| compound | case | method | remark | harmonic frequency shift on replacing the defect's hydrogen with deuterium [1/cm] | harmonic H/D frequency ratio with the defect's H replaced by D |
|---|---|---|---|---|---|
| GaP (gallium phosphide) | H at an interstitial site paired with an O dopant on a P site, charge 0, C3v symmetry, local vibrational mode: the highest of 4, mainly a stretch of Ga-H | r2SCAN | the cell may be too small | -615.6 | 1.406 |